Task: estimate the r2SCAN result for an O atom (bonded to 2 Ga and 2 Zn; 3.95 Å from the defect) at interstitial H (charge -1; as a hydroxyl; nearest metals Ga at 2.2 Å, Ga at 2.3 Å, Ga at 2.6 Å, Zn at 2.7 Å and Ga at 2.8 Å) in amorphous InGaZnO4 (cooled at 270 K/ps) (remark: such values missed their lab check; a learned potential made the glass; metals trap two of the electrons, and in HSE06 such forms are almost never as stable as charge +1; includes a lasting rearrangement of the glass).
Answer: quadrupole coupling C_Q of ¹⁷O 2.62 MHz and field-gradient asymmetry η 0.16